Computed values

formula & system & method & remark & C_Q(⁶⁷Zn) [MHz] & η (EFG) \\
\hline
amorphous InGaZnO4 & Zn atom (with a share of the trapped electrons; neighbours O at 1.97, 2.02 and 2.07 Å; nearest metal Zn at 2.38 Å; 2.65 Å from the defect) at interstitial H (charge -1; as a hydroxyl; nearest metals Zn at 2.5 Å, Ga at 2.7 Å, Zn at 2.7 Å, In at 2.8 Å and Zn at 2.8 Å) & r2SCAN meta-GGA & such values missed their lab check; a learned potential made the glass; metals trap two of the electrons, and in HSE06 such forms are almost never as stable as charge +1; includes a lasting rearrangement of the glass; the sign means little, as η is near 1 & 16.4 & 0.90 \\